First-principles data

According to HSE06 (relaxed in HSE06), O interstitial in amorphous InGaZnO4 (cooling rate 270 K/ps) (at a site where it rests at charge 0 as a peroxide ion, with O bonded to Ga at 2.05 Å, and O bonded to Zn at 1.98 Å, In at 2.28 Å, In at 2.29 Å) (remark: a learned potential made the glass; not checked against measurements, and a related check on crystals missed; one site in one model; includes a lasting rearrangement of the glass) has a transition level above valence band (0/-2) of 1.31 eV.